InGaZnO4 (amorphous), O atom (bonded to 1 In, 1 Ga and 2 Zn; to 1 In, 2 Ga and 1 Zn without the defect; 2.25 Å from the defect) at an O vacancy (charge 0; the missing O was bonded to 1 In, 1 Ga and 2 Zn; nearest metals Ga at 1.7 Å, Zn at 1.8 Å, Zn at 2.3 Å, In at 2.4 Å and Zn at 3.2 Å)
functional: r²SCAN
remark: not checked against measurements; a learned potential made the glass; with the core hole its sign may differ
O 1s binding energy shift without final-state effects, relative to the O average in the defect-free film: -0.24 eV
initial-state O 1s core-level binding energy shift relative to the same atom in the defect-free structure: 0.01 eV